DFT results

Task: estimate the r²SCAN+U result for FeOCl in I41md.
Answer: maximum magnetic moment on an individual atom 3.80 μ_B, net magnetization 0.00 T and min(E_non-FM) − E_FM -104.7 meV per magnetic atom

Q: What does DFT (r2SCAN) give for Hg2LaNaF8 in I422?
A: The formation energy is -2.78 eV per atom.